Computed values

compound; symmetry; functional; formation energy from the elements [eV/atom]
Ir4Mg2Sc2B; I4/mmm; r2SCAN meta-GGA; -0.74
Tl5I3Br2; C2/m; r2SCAN+rVV10; -0.79